Simulation summary

Task: estimate the rev-vdW-DF2 result for Co(Me-amd)2 adsorbed on Co/Si-terminated CoSi2(110) (Me-amd: N,N'-dimethylacetamidinate).
Answer: r_max(C–N), adsorbate-internal bonds 1.52 Å and largest C-C bond length inside the adsorbate 1.52 Å